- gas-phase electron-impact dissociative ionization e + GaF(OH)2 → Ga(OH)2⁺ + F + 2e: PBE0-D3(BJ)//ωB97X-D3(BJ) (remark: not checked against measurements) thermochemical threshold energy at 0 K 12.97 eV
- reaction RuH2(CO)2(g) + e⁻ → RuH2(CO)⁻(g) + CO(g): ωB97M-V//ωB97X-D3(BJ) (remark: not checked against measurements) thermochemical threshold energy at 0 K 0.57 eV
- gas-phase dissociative ionization e⁻ + GeH3(vinyl) → GeH2(vinyl) + H⁺ + 2 e⁻: B2GP-PLYP-D3(BJ)//ωB97X-D3(BJ) (remark: not checked against measurements) thermochemical threshold energy at 0 K 17.04 eV
- gas-phase dissociative ionization e⁻ + iPr-amd → (CH3)2CHNC(CH3)NC(CH3)2⁺ + H + 2 e⁻, parent molecule: the neutral radical of the N,N'-diisopropylacetamidinato ligand: PBE0-D3(BJ)//ωB97X-D3(BJ) (remark: not checked against measurements) thermochemical threshold energy at 0 K 8.96 eV
- gas-phase ion-pair formation e⁻ + Si(OH)2(OMe)2 → Si(OH)2(OMe)⁺ + OCH3⁻ + e⁻: r2SCAN-D4//ωB97X-D3(BJ) (remark: not checked against measurements) thermochemical threshold energy at 0 K 10.17 eV
- the gas-phase ion-pair formation e⁻ + iPr-fmd → (CH3)2CHNCNCH(CH3)2⁺ + H⁻ + e⁻, parent molecule: the neutral radical of the N,N'-diisopropylformamidinato ligand: CCSD(T)//ωB97X-D3(BJ) (remark: not checked against measurements) thermochemical threshold energy at 0 K 9.16 eV
- gas-phase reaction e + CuCl(PH3) → PH3⁺ + CuCl + 2e: r2SCAN-D4//ωB97X-D3(BJ) (remark: not checked against measurements) thermochemical threshold energy at 0 K 11.71 eV
- the gas-phase dissociative ionization e⁻ + GeH2(NMe3) → GeH(NMe3) + H⁺ + 2 e⁻: ωB97M-V//ωB97X-D3(BJ) (remark: not checked against measurements) thermochemical threshold energy at 0 K 16.48 eV
- the gas-phase dissociative electron attachment e⁻ + ZnCl(NSi2H6) → ZnCl⁻ + NSi2H6: ωB97M-V//ωB97X-D3(BJ) (remark: not checked against measurements) thermochemical threshold energy at 0 K 1.70 eV
- gas-phase dissociative ionization e⁻ + YCl3(NHMe2) → YCl3 + HNMe2⁺ + 2 e⁻: PBE0-D3(BJ)//ωB97X-D3(BJ) (remark: not checked against measurements) thermochemical threshold energy at 0 K 9.72 eV
- dissociative electron attachment to gas-phase IrF3 yielding F⁻ and IrF2: PBE0-D3(BJ)//ωB97X-D3(BJ) (remark: not checked against measurements) thermochemical threshold energy at 0 K -0.14 eV
- the gas-phase ion-pair formation e⁻ + GaCpMe2 → GaCpMe⁺ + CH3⁻ + e⁻: r2SCAN-D4//ωB97X-D3(BJ) (remark: not checked against measurements) thermochemical threshold energy at 0 K 8.50 eV
- gas-phase ion-pair formation e⁻ + ZrCp(OH)3 → Zr(OH)3⁺ + Cp⁻ + e⁻: PBE0-D3(BJ)//ωB97X-D3(BJ) (remark: not checked against measurements) thermochemical threshold energy at 0 K 8.45 eV
- the gas-phase dissociative ionization e⁻ + AsOBr2 → AsOBr + Br⁺ + 2 e⁻: CCSD(T)//ωB97X-D3(BJ) (remark: not checked against measurements) thermochemical threshold energy at 0 K 12.37 eV
- dissociative electron attachment to gas-phase CH2ClCH2Cl yielding CH2Cl⁻ + CH2Cl, parent molecule: 1,2-dichloroethane: B2GP-PLYP-D3(BJ)//ωB97X-D3(BJ) (remark: not checked against measurements) thermochemical threshold energy at 0 K 3.05 eV
- dissociative attachment of a free electron to NO2 (gas phase, products NO⁻ and O): PBE0-D3(BJ)//ωB97X-D3(BJ) (remark: not checked against measurements) thermochemical threshold energy at 0 K 3.17 eV
- the gas-phase dissociative ionization e⁻ + Hf(NH3) → Hf + NH3⁺ + 2 e⁻: B2GP-PLYP-D3(BJ)//ωB97X-D3(BJ) (remark: not checked against measurements; an atom's spin-orbit lowering may be too small) thermochemical threshold energy at 0 K 10.65 eV
- gas-phase dissociative electron attachment e⁻ + Se(tBu)Cl → Se(tBu) + Cl⁻: PBE0-D3(BJ)//ωB97X-D3(BJ) (remark: not checked against measurements) thermochemical threshold energy at 0 K -0.73 eV
- gas-phase ion-pair formation e⁻ + SH(OMe) → S(OMe)⁺ + H⁻ + e⁻: PBE0-D3(BJ)//ωB97X-D3(BJ) (remark: not checked against measurements) thermochemical threshold energy at 0 K 11.41 eV
- dissociative attachment of a free electron to InCl2Br (gas phase, products InClBr⁻ and Cl): r2SCAN-D4//ωB97X-D3(BJ) (remark: not checked against measurements) thermochemical threshold energy at 0 K 0.39 eV
- the gas-phase dissociative ionization e⁻ + Ge(SH)2 → Ge(SH) + SH⁺ + 2 e⁻: CCSD(T)//ωB97X-D3(BJ) (remark: not checked against measurements) thermochemical threshold energy at 0 K 13.59 eV
- the gas-phase dissociative electron attachment e⁻ + RuF(CO)2 → RuF(CO)⁻ + CO: r2SCAN-D4//ωB97X-D3(BJ) (remark: not checked against measurements) thermochemical threshold energy at 0 K 0.30 eV
- the gas-phase ion-pair formation e⁻ + AlCl2Br → AlCl2⁺ + Br⁻ + e⁻: PBE0-D3(BJ)//ωB97X-D3(BJ) (remark: not checked against measurements) thermochemical threshold energy at 0 K 8.82 eV
- the gas-phase dissociative ionization e⁻ + ZrMeCl2 → ZrMeCl + Cl⁺ + 2 e⁻: ωB97M-V//ωB97X-D3(BJ) (remark: not checked against measurements; a ground state's spin is unsure) thermochemical threshold energy at 0 K 18.39 eV
- the gas-phase dissociative ionization e⁻ + Ta(NtBu)F2 → TaF2⁺ + NtBu + 2 e⁻: PBE0-D3(BJ)//ωB97X-D3(BJ) (remark: not checked against measurements) thermochemical threshold energy at 0 K 13.92 eV
- gas-phase ion-pair dissociation e⁻ + AlCl2(OH) → AlCl(OH)⁺ + Cl⁻ + e⁻: B2GP-PLYP-D3(BJ)//ωB97X-D3(BJ) (remark: not checked against measurements) thermochemical threshold energy at 0 K 8.98 eV
- gas-phase dissociative electron attachment e⁻ + CoCp → Co + Cp⁻: CCSD(T)//ωB97X-D3(BJ) (remark: not checked against measurements) thermochemical threshold energy at 0 K 1.67 eV
- gas-phase dissociative electron attachment e⁻ + HNEtMe → C2H5⁻ + NHMe, parent molecule: ethylmethylamine: ωB97M-V//ωB97X-D3(BJ) (remark: not checked against measurements) thermochemical threshold energy at 0 K 3.68 eV
- process BBrI(g) + e⁻ → BBr(g) + I⁺(g) + 2e⁻: r2SCAN-D4//ωB97X-D3(BJ) (remark: not checked against measurements) thermochemical threshold energy at 0 K 12.78 eV
- gas-phase ion-pair formation e⁻ + SiCl3(NEt2) → SiCl2(NEt2)⁺ + Cl⁻ + e⁻: ωB97M-V//ωB97X-D3(BJ) (remark: not checked against measurements) thermochemical threshold energy at 0 K 7.66 eV
- the gas-phase dissociative electron attachment e⁻ + HfBr(NMe2) → HfBr⁻ + NMe2: PBE0-D3(BJ)//ωB97X-D3(BJ) (remark: not checked against measurements; the spin-orbit correction may lower a closed shell slightly too much) thermochemical threshold energy at 0 K 3.38 eV
- gas-phase dissociative electron attachment e⁻ + SiH3Ph → SiH2Ph⁻ + H: PBE0-D3(BJ)//ωB97X-D3(BJ) (remark: not checked against measurements) thermochemical threshold energy at 0 K 2.22 eV